Simulation summary

perovskite-type YScO$_3$, stress-free, space group Pnma, pseudocubic axes a ≤ b ≤ c, single domain at 0 K and fixed strain by r2SCAN+rVV10 with PBEsol's Born charges and ε∞ -> static dielectric constant along a 22.6, static κ along the b axis 22.6, c-axis static κ 32.5
gaseous GeH(NCMe), name: (acetonitrile)hydridogermanium by ωB97M-V//ωB97X-D3(BJ) (remark: not checked against measurements) -> adiabatic ionization potential 6.01 eV